With r2SCAN+rVV10, we obtain for SiMe3(NMe2) adsorbed on bare TiN(111), ending in Ti (coverage 1.08 per nm², intact) (remark: the slab's magnetism is unchecked; the slab's magnetism is probably much exaggerated; at best metastable, as a reacted form is lower in r2SCAN+rVV10) a shortest C(adsorbate)-Ti(surface) bond length of 2.61 Å, a shortest N(adsorbate)-Ti(surface) bond length of 2.42 Å, a shortest H(adsorbate)-Ti(surface) bond length of 2.19 Å, a largest-magnitude change in Si-N bond length on adsorption (signed) of 0.071 Å, a largest-magnitude change in C-N bond length on adsorption (signed) of 0.034 Å and a largest-magnitude change in C-H bond length on adsorption (signed) of 0.030 Å. With LDA + Landauer transport, we obtain for RuAl (CsCl prototype) with Al replaced by Mn at the Σ5 [001](310) STGB (3.55 solute atoms per nm²) (remark: the same calculation in r2SCAN missed its lab check on pure metals' clean boundaries; what a magnetic solute adds depends strongly on the functional; may not be converged) a ΔγGB (specific resistance change from the clean GB) of -0.020 fΩ m², a resistance-area product of 2.20 fΩ m², a mean reflection coefficient for electrons of 74.3 % and a ballistic Landauer conductance per unit area of 0.3380 ×10¹⁵ S/m². Calculations on the reaction HNiPr2(g) + e⁻ → (CH3)2CHNHC(CH3)2⁺(g) + H(g) + 2e⁻ (parent molecule: diisopropylamine) with CCSD(T)//ωB97X-D3(BJ) yield a thermochemical threshold at 0 K of 8.66 eV. Calculations on Al3Ni [Pnma] with DFT (r2SCAN) (remark: not checked against measurements) yield a Sharvin conductance per unit area through the (001) plane of 0.481 ×10¹⁵ S/m², a Sharvin conductance per unit area through the (100) plane of 0.431 ×10¹⁵ S/m², a Sharvin conductance per unit area through the (010) plane of 0.545 ×10¹⁵ S/m², a Sharvin conductance per unit area through the (110) plane of 0.498 ×10¹⁵ S/m², a Sharvin conductance per unit area through the (101) plane of 0.463 ×10¹⁵ S/m² and a Sharvin conductance per unit area through the (011) plane of 0.495 ×10¹⁵ S/m².